Q: What does HSE06 give for In2SnSe4 in Pnma (carriers: holes)?
A: The smallest principal hole effective mass (HSE06) is 1.17 m_e, the largest principal hole effective mass (HSE06) is 2.06 m_e, the assured DOS mass m_d* for holes from HSE06 is 2.10 m_e, the valence band complexity factor N_v*K* from HSE06 is 2.0, the assured hole Fermi surface complexity factor (HSE06) is 1.7 and the smallest HSE06-calculated vertical energy distance from the hole band to the next band near the VB edge is 0.00 eV.